Simulation summary

Calculations on arsenic-doped 2H-MoTe2 (P63/mmc) at a doping level of 4.1×10²⁰ atoms/cm³ (1.56% Te-site substitution) (periodically doped bulk layered solid, neutral dopants, cell held at the pristine r2SCAN+rVV10 size and shape, no spin-orbit interaction) with LAK on r2SCAN+rVV10 geometries (remark: not checked against measurements) yield an atom-projected weight of As at the conduction band edge E_C of 0.2 % and a difference in conduction band edge energy between spin channels (minority minus majority) of 0.012 eV.